Calculated properties

compound & case & functional & remark & base-10 logarithm of the desorption rate constant in s⁻¹ at 200 °C & base-10 logarithm of the desorption rate constant in s⁻¹ at 300 °C & base-10 logarithm of the desorption rate constant in s⁻¹ at 400 °C \\
\hline
CH$_{2}$CNH* on Co/Si-terminated CoSi$_{2}$(110) & - & detailed balance with unit sticking on optB88-vdW//rev-vdW-DF2 & the same calculation in rev-vdW-DF2 missed its lab check on binding energies & -6.4 & -2.1 & 0.9 \\
CH$_{4}$* on Al/Ru-terminated RuAl(110) & - & detailed balance with unit sticking on r2SCAN+rVV10//rev-vdW-DF2 & the same calculation in rev-vdW-DF2 missed its lab check on binding energies; the slab's lower magnetic state isn't used & 10.7 & 11.0 & 11.2 \\
CuI* on Al/Cu-terminated η2-CuAl(001), Miller indices in the b < c < a setting & - & detailed balance with unit sticking on r2SCAN+rVV10//rev-vdW-DF2 & the same calculation in rev-vdW-DF2 missed its lab check on binding energies & -22.0 & -15.4 & -10.8 \\
ZrF4 adsorbed on Al-terminated D023-ZrAl3(110) & - & detailed balance with unit sticking on rev-vdW-DF2 & this method missed its lab check on binding energies & -4.8 & -0.9 & 1.8 \\
PF3 adsorbed on Si-terminated Mo5Si3(110) & - & detailed balance with unit sticking on rev-vdW-DF2 & this method missed its lab check on binding energies & 4.4 & 6.5 & 7.9 \\
O$_{3}$ on Rh(100) & - & detailed balance with unit sticking on r2SCAN+rVV10//rev-vdW-DF2 & the same calculation in rev-vdW-DF2 missed its lab check on binding energies; a stray imaginary mode, so a lower structure may lie near; some starts fell apart, so it may be short-lived & -21.7 & -15.1 & -10.5 \\
Zr(N(CH3)2)3Cp adsorbed on Si-terminated ZrSi2(021) (axes c < a < b) & - & detailed balance with unit sticking on rev-vdW-DF2 & this method missed its lab check on binding energies & 7.1 & 9.4 & 11.0 \\
Ru(C2H5)Cp(CO)2 adsorbed on Ru(10-11) & - & detailed balance with unit sticking on optB88-vdW//rev-vdW-DF2 & the same calculation in rev-vdW-DF2 missed its lab check on binding energies; some starts fell apart, so it may be short-lived & -15.4 & -9.2 & -4.9 \\
SiH3I adsorbed on Sc/Si-terminated ScSi(010) (axes c < a < b) & - & detailed balance with unit sticking on RPBE//rev-vdW-DF2 & the same calculation in rev-vdW-DF2 missed its lab check on binding energies; a pose with a barely broken bond is lower; some starts fell apart, so it may be short-lived & 5.5 & 7.4 & 8.6 \\
TiF$_{3}$* on Si/Ti-terminated Ti$_{5}$Si$_{3}$(0001) & - & detailed balance with unit sticking on rev-vdW-DF2 & this method missed its lab check on binding energies; the program warned about an electronic state & -19.1 & -12.7 & -8.2 \\
Ti(CH3)2Cp2 adsorbed on Si/Ti-terminated C54-TiSi2(131) (axes a < b < c) & - & detailed balance with unit sticking on optB88-vdW//rev-vdW-DF2 & the same calculation in rev-vdW-DF2 missed its lab check on binding energies & -2.2 & 1.3 & 3.7 \\
Al(iPr-amd)Cl2 adsorbed on Al/Cu-terminated θ-CuAl2(101) & iPr-amd: N,N'-diisopropylacetamidinate & detailed balance with unit sticking on r2SCAN+rVV10//rev-vdW-DF2 & the same calculation in rev-vdW-DF2 missed its lab check on binding energies & 5.9 & 8.3 & 9.9 \\